Calculated properties

## Na2AgPO4 (I-42m), (100) surface, 7.2 Å film
HSE results
calculated bandgap: 1.50 eV